Calculated properties

Task: estimate the r²SCAN+rVV10 on rescaled r²SCAN geometries result for S trapped at a vacancy of Si in zirconium disilicide [Cmcm] (the lowest of the inequivalent Si sites, S next to 8 Si and 4 Zr) (remark: not checked against measurements; includes the vacancy's move to another kind of site).
Answer: binding energy of interstitial S to the vacancy (positive if they attract, without zero-point energy) 3.75 eV and binding energy of interstitial S to the vacancy (positive if they attract, with zero-point energy from r2SCAN) 3.75 eV

Q: What does r²SCAN on rescaled RPBE geometries give for S trapped at a vacancy in nickel [Fm-3m] (ferromagnetic, S next to 12 Ni) (remark: not checked against measurements; this functional tends to overestimate metals' moments)?
A: The binding energy of interstitial S to the vacancy (positive if they attract, without zero-point energy) is 3.40 eV and the binding energy of interstitial S to the vacancy (positive if they attract, with zero-point energy from RPBE) is 3.46 eV.

Q: What does r²SCAN+rVV10 on rescaled r²SCAN geometries give for S trapped at a vacancy of N in TiAlN2 [I41/amd] (S next to 3 Al and 3 Ti and 2 N) (remark: not checked against measurements; the small cell strains the interstitial, raising its energy)?
A: The binding energy of interstitial S to the vacancy (positive if they attract, without zero-point energy) is 6.50 eV and the binding energy of interstitial S to the vacancy (positive if they attract, with zero-point energy from r2SCAN) is 6.50 eV.

Task: estimate the RPBE on rescaled r²SCAN geometries result for S trapped at a vacancy of Ta in tantalum monocarbide [Fm-3m] (S next to 5 Ta and 6 C, host C displaced off the lattice sites) (remark: not checked against measurements; the small cell strains the interstitial, raising its energy).
Answer: binding energy of interstitial S to the vacancy (positive if they attract, without zero-point energy) 4.27 eV and binding energy of interstitial S to the vacancy (positive if they attract, with zero-point energy from r2SCAN) 4.27 eV